According to DD-RSH-CAM with spin-orbit coupling, Zn3BeSe4 (P-43m) has a theoretical excess of the least direct gap over the band gap by DD-RSH-CAM of 0.00 eV.